| Crystal | System | Method | Remark | Result |
|---|---|---|---|---|
| HexSH adsorbed on amorphous SiO2 with 4.1 F per nm² | undissociated, 0.69 molecules/nm² | rev-vdW-DF2//r²SCAN+rVV10 | not checked against measurements; one small patch, and a learned potential made the glass; the surface is metastable, as it has a lower form | adsorption energy (negative if bound) -0.57 eV |
| CO on NH2/H-terminated Si(100)-(2×1), one of each per dimer, with the NH2 groups all on one side of the dimer row | undissociated, 0.85 molecules/nm² | HSE06-D3//r²SCAN+rVV10 | not checked against measurements; at best metastable, as a reacted form is lower in r2SCAN+rVV10 | adsorption energy (negative if bound) -0.18 eV |
| CO(ads) on clean Ru(0001) | undissociated, 0.99 molecules/nm² | RPA@PBEsol//r²SCAN+rVV10 | - | adsorption energy (negative if bound) -1.52 eV |
| BCl3 adsorbed on the Mo(111) surface | - | RPBE//rev-vdW-DF2 | the same calculation in rev-vdW-DF2 missed its lab check | adsorption energy (negative if bound) -1.54 eV; formation energy (against HCl(g), BH3(g) and H2(g)) -3.67 eV |
| 2,2,6,6-tetramethyl-3,5-heptanedione (enol) adsorbed on hydroxylated α-Al2O3(0001), with 15.3 bridging OH per nm² | coverage 0.73 per nm², intact | HSE06-D3//r²SCAN+rVV10 | not checked against measurements | adsorption energy (negative if bound) -1.07 eV |
| Cl2 adsorbate on a fluorinated m-HfO2(-111) slab, 18.3 F atoms/nm² | undissociated, 0.76 molecules/nm² | RPBE-D3//r²SCAN+rVV10 | not checked against measurements; the surface is metastable, as it has a lower form | adsorption energy (negative if bound) -0.16 eV |